1. gaseous GeH(OH), name: hydrido(hydroxo)germanium: binary-encounter-Bethe (BEB) theory on Hartree-Fock orbitals with an ωB97M-V threshold (remark: not checked against measurements) peak total electron-impact ionization cross section 5.68 Å², electron energy at the peak of the ionization cross section 68 eV
2. gaseous Ru(OH), name: hydroxoruthenium: binary-encounter-Bethe (BEB) theory on Hartree-Fock orbitals with an ωB97M-V threshold (remark: not checked against measurements; Hartree-Fock's electronic state may differ from DFT's) peak total electron-impact ionization cross section 8.44 Å², electron energy at the peak of the ionization cross section 78 eV
3. gaseous Ru(C2H4), name: (ethylene)ruthenium: binary-encounter-Bethe (BEB) theory on Hartree-Fock orbitals with an ωB97M-V threshold (remark: not checked against measurements; Hartree-Fock's electronic state may differ from DFT's) peak total electron-impact ionization cross section 12.9 Å², electron energy at the peak of the ionization cross section 68 eV
4. gaseous Rh(C5Me5)(C2H4), name: (ethylene)(pentamethylcyclopentadienyl)rhodium: binary-encounter-Bethe (BEB) theory on Hartree-Fock orbitals with an ωB97M-V threshold (remark: not checked against measurements; Hartree-Fock's electronic state may differ from DFT's) peak total electron-impact ionization cross section 35.0 Å², electron energy at the peak of the ionization cross section 74 eV